First-principles data

Q: What does HSE06 hybrid DFT give for NiSn2 (space group No. 225)?
A: The calculated bandgap energy is 0.00 eV.

Q: What does r2SCAN meta-GGA give for neutral nitrogen on the chromium site (N_{Cr}) in Cr2RhN (space group No. 187) (36-atom cell)?
A: The density of states N(E) averaged over approximately EF ± 0.4 eV is 0.835 states/eV per atom.